Calculated properties

When a Hf atom (bonded to 6 O at 1.91 to 2.20 Å; 6.0 Å from the defect's centre; 1.7 Å into the monoclinic HfO2 from the interface) at interstitial H (charge -1; 4.2 Å into the monoclinic HfO2 from the interface) in a stack of m-HfO2(001) on a-SiO2 is calculated with PBEsol ΔSCF on HSE06 geometries (remark: atoms' shifts narrowly missed their lab check; one small model of the interface; the frozen core made Hf's shifts 21% too large in test molecules), the core-level Hf 4f binding-energy shift (relative to the same atom without the defect) is -0.13 eV, the initial-state part of the Hf 4f shift (relative to the same atom without the defect) is -0.12 eV and the final-state (screening) part of the Hf 4f shift (relative to the same atom without the defect) is -0.01 eV. When a Hf atom (bonded to 5 O at 1.99 to 2.46 Å and 2 F at 2.16 to 2.26 Å; bonded to the added F; 0.7 Å into the orthorhombic Hf0.5Zr0.5O2 from the interface) at an O vacancy with added 2 F (charge 0; 0.7 Å into the orthorhombic Hf0.5Zr0.5O2 from the interface) in a stack of o-Hf0.5Zr0.5O2(100) on a-SiO2 is calculated with r²SCAN ΔSCF on HSE06 geometries (remark: atoms' shifts narrowly missed their lab check; one small model of the interface; the alloy is an ordered stand-in; the frozen core made Hf's shifts 21% too large in test molecules), the core-level Hf 4f binding-energy shift (relative to the mean line inside the orthorhombic Hf0.5Zr0.5O2 without the defect) is 0.94 eV.